Rb2KAu3Bi2 (R-3m) was studied in HSE, where its a-axis lattice constant equals 6.566 Å, its c-axis lattice parameter equals 22.37 Å, its volumetric mass density equals 7.269 g/cc, its nearest-neighbor distance averaged over all atoms equals 3.142 Å, its shortest Rb–neighbor distance in the first coordination shell equals 3.591 Å and its longest Rb bond length in the first coordination shell equals 4.255 Å. Within BEEF-vdW, ordered SiAs0.5P0.5 (Amm2, #38) is found to have a D(E) averaged from about 0.4 eV below to about 0.4 eV above EF of 0.204 states/eV per atom. C3H9ClSn (P21/m) (at 2 GPa) was studied in HSE06+D3, where its calculated bandgap energy equals 6.19 eV. Pb5Pt2 (R-3m, #166) was studied in r2SCAN+rVV10, where its V/N equals 26.4 Å^3/atom. Within PET-OMat-S (machine-learned potential), IrCo3Ta2 (R-3m, #166) is found to have an arithmetic mean of the Voigt and Reuss shear moduli of 120.6 GPa, a Hill Young's modulus EH of 310.7 GPa, an elastic tensor component C11 of 420.0 GPa, an elastic tensor component C12 of 158.4 GPa, an elastic tensor component C13 of 168.8 GPa and an elastic tensor component C33 of 372.6 GPa. Within PET-MAD-S 1.6+D3(BJ) (machine-learned potential), Rb2Al2BiAsH2 (Pm) (-0.8% uniaxial strain along [010]) is found to have an E_strained − E_unstrained of 0.315 meV per atom and a uniaxial stress σ (positive in tension) of -0.482 GPa. Hf2Zr2Se7Te (Pm) (-0.75% uniaxial strain along [100]) was studied in MACE-MPA-0+D3(BJ) (machine-learned potential), where its E_strained − E_unstrained equals 0.431 meV per atom and its uniaxial stress σ (positive in tension) equals -0.747 GPa. A sheet of Sn2PtS6 was studied in r²SCAN, where its EA equals 4.90 eV. Within r2SCAN+SOC, RuTa2C (P63/mmc, #194) (at 15 GPa) is found to have a V/N of 13.1 Å^3/atom. Within GGA-PBEsol, ordered Mg0.375Cd0.625S (R3m, #160) is found to have a formation energy from the elements of -0.91 eV per atom. IrAgS2 (P-3m1, #164) was studied in HSE, where its calculated minimum vertical band gap equals 1.646 eV, its elastic tensor component C11 equals 190.7 GPa, its elastic tensor component C12 equals 78.46 GPa, its elastic tensor component C13 equals 76.07 GPa, its elastic tensor component C33 equals 113.4 GPa and its elastic tensor component C44 equals -2.49 GPa. Within PET-OMat-S (machine-learned potential), Al2CuCo2Ti (Amm2, #38) is found to have a B0 of 144 GPa. Within r²SCAN, Bi3Ca8PO2 (Amm2, #38) is found to have a calculated bandgap energy of 1.36 eV. SnAu (Immm, #71) was studied in vdW-DF-C09 (remark: doubtful: it includes the strain energy of another functional's geometry), where its formation energy from the elements equals -0.03 eV per atom. In experiments on SnAu (hexagonal, P63/mmc), the formation enthalpy is -30.5 kJ/mol (298 K). Ga2Mn2Y2B (C2/m, #12) was studied in r²SCAN, where its shortest Ga–neighbor distance in the first coordination shell equals 2.447 Å and its longest Ga bond length in the first coordination shell equals 2.589 Å. Within GGA-PBEsol, Lu2Si2O7 (Fd-3m) is found to have a lowest ω_opt(Γ) (< 0 if imaginary) of 43.52 cm-1. Within PET-OMAD-S (machine-learned potential), Al3SbAs2 (P-3m1, #164) is found to have a lowest ω_opt(Γ) (< 0 if imaginary) of 64.56 cm-1. B4N3As (Amm2, #38) was studied in DFT-LDA, where its D(E) averaged from about 0.2 eV below to about 0.2 eV above EF equals 0.032 states/eV per atom. CrTa2Ba3O9 (P-3m1, #164) (+1% uniaxial strain along [0001]) was studied in r2SCAN+rVV10, where its D(E) averaged from about 0.4 eV below to about 0.4 eV above EF equals 0.138 states/eV per atom, its spin polarization P close to the Fermi level equals -68.38 %, its largest local magnetic moment (spin contribution) equals 2.310 μ_B, its E_strained − E_unstrained equals 1.096 meV per atom and its uniaxial stress σ (positive in tension) equals 2.640 GPa. Within r2SCAN+D3(BJ), orthorhombic SiS2 (Ibam) (-1.5% biaxial strain in the (010) plane) is found to have a median of the energy distribution of optical transitions of 7.834 eV, an E_strained − E_unstrained of 2.389 meV per atom and a direction-averaged in-plane stress σip (positive for tension) of -1.020 GPa. Within GGA-PBEsol, PdPt6Fe5 (Cmmm, #65) (spins ferromagnetic) is found to have an a-axis lattice constant of 3.812 Å, a lattice constant b of 11.45 Å, a c-axis lattice parameter of 7.515 Å, a volumetric mass density of 15.75 g/cc and a nearest-neighbor distance averaged over all atoms of 2.635 Å. SrAsP (Pna21) was studied in WC, where its electron effective mass m* equals 0.73 mₑ. Within PET-OMat-S (machine-learned potential), BaSrCaLaTe4 (P2/m) is found to have an arithmetic mean of the Voigt and Reuss shear moduli of 20.49 GPa, a Hill Young's modulus EH of 52.09 GPa, a Poisson's ratio (Voigt–Reuss–Hill average) of 0.272, a polycrystalline longitudinal elastic wave velocity vl of 3.555 km s⁻¹, a polycrystalline transverse sound velocity of 1.991 km s⁻¹ and a Debye temperature from elastic constants of 198.5 K. Within SCAN+rVV10, Pb3SeO6 (R-3, #148) is found to have a calculated bandgap energy of 1.61 eV.